Calculated properties

PET-MAD-S 1.6 (machine-learned potential) run on Pd₂MgSr (space group No. 166) finished: shear modulus (Hill average) = 25.22 GPa, Young's modulus (Hill average) = 64.56 GPa, elastic constant C11 = 97.72 GPa, elastic constant C12 = 38.86 GPa, elastic constant C13 = 25.00 GPa, elastic constant C33 = 74.36 GPa
PBEsol run on Ca2In4O7N (space group Cm), close pair finished: shortest distance between the two N atoms = 1.535 Å
PBEsol run on (11-20)-oriented ordered Cd₀.₇₅Zn₀.₂₅S₀.₇₅Te₀.₂₅ surface (space group No. 156), 8.3 Å film finished: ionization energy = 5.60 eV
r2SCAN run on MgCd4O5 (space group I-4), (100) surface, 7.8 Å film finished: electron affinity = 5.21 eV
HSE06 run on (10-10)-oriented ordered Si₀.₅Sn₀.₅ surface (space group No. 164), 7.3 Å film, hydrogen-capped finished: distance between the film's outermost nuclei other than H = 6.067 Å, shortest distance between two atoms other than H = 2.334 Å
HSE06 run on (10-11)-oriented InScO surface (space group No. 166), 11.8 Å film (remark: doubtful: it includes the strain energy of another functional's geometry) finished: surface energy = 0.77 J/m2
PBEsol run on Fe₁₁Si₅ (space group No. 221), silicon-site antimony (site 2 of 3), 10% Sb finished: density of states within about 0.4 eV of the Fermi level = 0.807 states/eV per atom, spin polarisation near the Fermi level = 30.90 %, net spin moment of the cell = 25.67 μB, largest spin moment on one atom = 2.619 μB
r2SCAN run on cubic double perovskite strontium aluminum niobate, strontium-site sodium, 25% Na finished: lattice constant a = 7.759 Å, mean distance from the doped site to its 12 nearest neighbours = 2.759 Å, change in volume per atom = -1.071 %
r2SCAN run on D019 InTi₃ (space group No. 194), titanium-site cadmium, 1 in 18 finished: substitution energy = 0.53 eV
r²SCAN+rVV10 run on Sc2Rh5CuB2 (space group P4/mbm) finished: density of states within about 0.4 eV of the Fermi level = 0.464 states/eV per atom
LDA run on (110)-oriented Ni₃Ti₅ surface (space group No. 123), 4.2 Å film (remark: doubtful: it includes the strain energy of another functional's geometry) finished: surface energy = 2.13 J/m2
PET-OMat-S (machine-learned potential) run on Cu₂Cr₄CN (space group No. 25) finished: elastic Debye temperature = 406.8 K
PET-MAD-S 1.6 (machine-learned potential) run on Rh₄CaAs₃ (space group No. 123), arsenic-site germanium (8-fold site), 1 in 12 finished: substitution energy = -0.17 eV
r²SCAN+D3(BJ)-ATM run on (100)-oriented CdRb₂FCl₃ surface (space group No. 71), 11.1 Å film finished: electron affinity = 2.30 eV
PBEsol run on Ru₃MnTa₂ (space group No. 123) finished: lattice constant a = 3.133 Å, lattice constant c = 9.049 Å, density = 13.46 g/cm³, mean distance to the nearest neighbour = 2.659 Å, mean distance from Ta to its 14 nearest neighbours = 2.872 Å
BEEF-vdW run on Ta4C2N (space group R-3m), (11-20) surface, 6.2 Å film finished: density of states within about 0.2 eV of the Fermi level = 0.668 states/eV per atom
PBEsol+U run on CuLiNaAs (space group No. 40) finished: hole mass (harmonic mean over directions) = 0.449 m_e
r²SCAN+rVV10 run on CuCo₃ (space group No. 166) finished: density of states within about 0.2 eV of the Fermi level = 0.686 states/eV per atom, mean Fermi velocity = 4.201 10⁵ m/s, spin polarisation near the Fermi level = -61.68 %, largest spin moment on one atom = 1.908 μB
r2SCAN run on Al₂Ir (space group No. 63) finished: volume = 15.1 Å³/atom
PBEsol run on SnPb₃Se₄ (space group No. 31), neutral vacant selenium site (site 3 of 3), 32-atom cell, from the pure elements finished: formation energy = 2.20 eV
HSE06 run on ScCu6O8 (space group Fm-3m), neutral Cu vacancy, 30-atom cell, from the pure elements (remark: doubtful: it includes the strain energy of another functional's geometry) finished: formation energy = 1.80 eV
MACE-MPA-0 (machine-learned potential) run on AlCu₆Mg (space group No. 187), neutral vacant copper site (site 1 of 2), 24-atom cell, from the pure elements finished: formation energy = 0.87 eV
HSEsol run on Pd₄PtNb (space group No. 65) finished: calculated band gap = 0.00 eV
r2SCAN run on Ga₃AlIn₂As₄Sb₂ (space group No. 1) finished: hole mass (harmonic mean over directions) = 0.094 m_e, shear modulus (Hill average) = 35.85 GPa, Young's modulus (Hill average) = 89.93 GPa, energy of mixing from InAl2As2Sb and InGa2As2Sb in the Cm structure = -2.285 meV/atom, Poisson's ratio (Hill average) = 0.254, Vickers hardness (empirical estimate) = 5.414 GPa